low-density a-InGaZnO4 (4.75 g/cm³) with interstitial O, at a site where it rests at charge 0 as a peroxide ion, with O bonded to Ga at 1.89 Å, In at 2.15 Å, and O bonded to Zn at 2.05 Å, In at 2.22 Å | HISS (remark: a learned potential made the glass; not checked against measurements, and a related check on crystals missed; a single hole may be bound too weakly; one site in one model; includes a lasting rearrangement of the glass; a lower form of another sort isn't counted) | (-/0) level's depth below the conduction band minimum: 0.87 eV | (2-/-) level's depth below the conduction band minimum: 2.27 eV | (-/0) level relative to the valence band maximum: 2.59 eV | (2-/-) level relative to the valence band maximum: 1.19 eV
SiOCH, modeled as methylated amorphous SiO2 with 2.8 Si-CH3 and 1.4 OH per nm², bis(diethylamino)silane adsorbed on a full inhibitor layer of (dimethylamino)trimethylsilane (bound by SiMe3(NMe2) + H* → SiC3H9* + C2H7N; 0.7 per nm²), 1.45 nm² cell | HSE06-D3(BJ)//r2SCAN+rVV10 (remark: not checked against measurements; one patch of a glass that a learned potential made; the slab may have a lower form) | adsorption energy for molecular (undissociated) adsorption, negative if favourable: -0.87 eV